We ran DFT (r2SCAN) on Ni$_{3}$Pt$_{7}$Si (Cmcm, No. 63) (remark: the magnetic order is undecided) and found that its largest atomic moment is 1.08 μB, its magnetisation is 0.00 T, its size of the spin polarisation at Fermi level is 0.00 % and its lead of parallel spins over the best other order is -2 meV per magnetic atom.